Crystal & Space group & Case & Functional & Surface formation energy [J/m²] \\
\hline
Br5Ge2Li (100) surface & Cm & - & r2SCAN+rVV10 & 0.14 \\
F3N (13-41) surface & R3m & - & r2SCAN+rVV10 & 0.08 \\
Ca2GeSe3 (13-1) surface & Cm & - & r2SCAN+rVV10 & 0.45 \\
B2Be4Co3 (10-10) surface & P-62m & nonmagnetic calculation & r²SCAN & 2.44 \\